Calculations on the band of the In-O stretch of OH bonded to Ga and In (mixed with the Ga-O stretch of OH bonded to Ga and In; one mode per cell) at the reacting site before the step O-H* + O-AlMe2* → (O)2AlMe* + CH4 (earlier: AlMe3 monomer binds at O-H and loses Me as CH4) on amorphous InGaZnO4 with a surface OH density of 6.9 nm⁻² (1.2 nm² cell) with r²SCAN+rVV10 (remark: one small patch, and a learned potential made the glass; noisy force constants; less sure, as it couples to atoms that were held) yield a contribution of the assigned motion to the band of 56 %.
Calculations on the band of the bend of OH bonded to Si (mixed with the Si-O stretch of OH bonded to Si; motion of the slab's own bonds; 2 modes per cell) at the reacting site after the step O-HfI3* + H → O-HfI2* + HI (earlier: HfI4 binds at O-H and loses I as HI) on α-cristobalite SiO2(101) slab bearing 4.9 single silanols (≡Si-OH) per square nanometer of surface (1.6 nm² cell) with r²SCAN+rVV10 (remark: the product may have lower forms) yield a contribution of the assigned motion to the band of 52 %.
Calculations on the band of the bend of OH bonded to Ti (mixed with the torsion of OH bonded to Ti; the highest in wavenumber of 4 such; 2 modes per cell) on hydroxylated anatase TiO2(001), with 4.7 terminal OH per nm² (1.3 nm² cell) with r²SCAN+rVV10 (remark: the real surface's full reconstruction is left out) yield a contribution of the assigned motion to the band of 65 %.
With r²SCAN+rVV10, we obtain for the band of the wag of CH2 bonded to C and Ru (the lower in wavenumber of 2 such; one mode per cell) at the reacting site after the step Ru(dmbd)(CO)3 → Ru(dmbd)(CO)2* + CO (dmbd = 2,3-dimethylbutadiene) on β-Si3N4(0001) surface terminated with 6.0 NH2 and 6.0 NH per nm² (1.5 nm² cell) (remark: the product may have lower forms) a contribution of the assigned motion to the band of 74 %.
With r²SCAN+rVV10, we obtain for the band of the rock of NH2 bonded to Si (3 modes per cell) at the reacting site after the step N-H* + MoO2Cl2 → N-MoO2Cl* + HCl on dimerized Si(100)-(2×1) slab with one Si–NH2 and one Si–H bond per dimer (all Si–NH2 on the same side of the row) (1.2 nm² cell) (remark: the product may have lower forms) a contribution of the assigned motion to the band of 74 %.
With r²SCAN+rVV10, we obtain for the band of the Si-O stretch of O bonded to Ge and Si (mixed with the Ge-O stretch of O bonded to Ge and Si; one mode per cell) at the reacting site after the step O-H* + SiMe3(NMe2) → O-SiMe3* + HNMe2 on dimerized Ge(100)-(2×1) slab with one Ge–OH and one Ge–H bond per dimer (all Ge–OH on the same side of the row) (1.3 nm² cell) (remark: the product may have lower forms) a contribution of the assigned motion to the band of 65 %.
With r²SCAN+rVV10, we obtain for the band of the wag of CH2 bonded to C and Ir (mixed with the rock of CH3 bonded to C; one mode per cell) at the reacting site before the step ZnEt* → Zn* + Et* (earlier: ZnEt2 dissociates at its bond to Et) on uncovered (111) face of iridium (1.0 nm² cell) (remark: noisy force constants) a contribution of the assigned motion to the band of 61 %.
Calculations on the band of the antisymmetric deformation of CH3 bonded to N (mixed with the umbrella of CH3 bonded to N; the higher in wavenumber of 2 such; 2 modes per cell) at the reacting site after the step SiMe3(NMe2) → SiMe3* + NMe2* on ZrO2(-111) (monoclinic, clean surface) (1.3 nm² cell) with r²SCAN+rVV10 (remark: the product may have lower forms) yield a contribution of the assigned motion to the band of 70 %.